Computed values

HSE gives the point defect Va_Hf^{0} (3-fold site) in Hf4C3S (R-3m, #166) (32-atom cell, from the pure elements) (remark: doubtful: it includes the strain energy of another functional's geometry) a formation enthalpy of 2.96 eV.

GGA-PBEsol predicts that a neutral H vacancy in K2SiH6 (P-3m1) (54-atom cell, from the pure elements) has a formation enthalpy of 1.21 eV.

r²SCAN predicts that the point defect Va_H^{0} (1-fold site) in K2AlH5 (P4/mmm, #123) (32-atom cell, from the pure elements) has a formation enthalpy of 1.35 eV.

optB88-vdW gives a neutral Pd vacancy (12-fold site) in Pd5HgP (P4/mmm) (28-atom cell, from the pure elements) (remark: doubtful: it includes the strain energy of another functional's geometry) a formation enthalpy of 0.74 eV.